Simulation summary

DFT-LDA run on A15 Mo3Si (space group Pm-3n), Cu substituting for Mo, 1 in 24 (remark: doubtful: it includes the strain energy of another functional's geometry) finished: substitution energy = 1.90 eV
r2SCAN meta-GGA run on Pd2TlSe3 (space group #164) (remark: doubtful: two programs disagree under PBEsol) finished: c = 5.978 Å
MS0 run on MgY2HfO6 (space group #14) finished: me* = 1.22 m_e
DD-r2SCANH run on ordered W0.5Mo0.5S0.5Se1.5 (space group #187) finished: computed largest spacing between adjacent energy levels near the Fermi level = 1.021 eV, computed occupied-unoccupied gap = 1.021 eV